With DFT-PBEsol, we obtain for the tetragonal Cu3Ni4 (100) surface (space group No. 139) (film 6.2 angstroms in thickness) a DOS within ~0.2 eV of EF of 1.279 states/eV per atom, a spin polarization near EF of -68.31 % and a largest local magnetic moment (spin contribution) of 0.661 μ_B.

Calculations on a film, in (001) orientation, of Au2Ba3Ge4 (~9 Å thick, indexed on the ordered crystal's axes) with HSE03 yield a DOS within ~0.2 eV of EF of 0.585 states/eV per atom.

With DFT (r2SCAN), we obtain for the rhombohedral Cu8Ga6Ni (10-11) surface (space group No. 148) (film 11.0 angstroms in thickness) a DOS within ~0.2 eV of EF of 0.335 states/eV per atom.

Calculations on the orthorhombic Nb11W (001) surface (space group No. 71) (film 14.7 angstroms in thickness) with hybrid DFT (HSE06) yield a DOS within ~0.2 eV of EF of 0.747 states/eV per atom.

With DFT (r2SCAN), we obtain for a film, in (100) orientation, of Pd2Si2Sr (approx. thickness 8 Å, Cu instead of the outermost Pd) a DOS within ~0.2 eV of EF of 0.550 states/eV per atom.

Calculations on the (110) surface of TiNiCuAl (space group F-43m) (6.2 Å film) with DFT (LDA) yield a DOS within ~0.2 eV of EF of 0.882 states/eV per atom.

Calculations on cubic AuGeZn (space group No. 216) with DFT (LDA) yield a DOS within ~0.2 eV of EF of 0.292 states/eV per atom and a Fermi-surface average of vF of 10.42 10⁵ m/s.

With DFT-PBEsol, we obtain for the tetragonal Ga2PdRu (110) surface (space group No. 123) (film 6.5 angstroms in thickness) a DOS within ~0.2 eV of EF of 0.543 states/eV per atom.

Calculations on the (110) surface of Mn4FePtNi4 (space group P4mm) (8.2 Å film) with DFT-PBEsol yield a DOS within ~0.2 eV of EF of 0.826 states/eV per atom, a spin polarization near EF of -13.83 % and a largest local magnetic moment (spin contribution) of 3.675 μ_B.

Calculations on the orthorhombic Ni5Si2 (010) surface (space group No. 66) (film 11.0 angstroms in thickness) with DFT-PBEsol yield a DOS within ~0.2 eV of EF of 0.696 states/eV per atom.

With DFT (r2SCAN), we obtain for the tetragonal MoW5 (110) surface (space group No. 123) (film 4.5 angstroms in thickness) (remark: doubtful) a DOS within ~0.2 eV of EF of 0.845 states/eV per atom.

Calculations on an atomically thin sheet of monoclinic BrISc (space group No. 11) (3 ML) with DFT (r2SCAN) (remark: doubtful: the cells may differ in a second way, such as a distortion that only some of them made, so their differences needn't come from the stated change) yield a DOS within ~0.2 eV of EF of 0.702 states/eV per atom.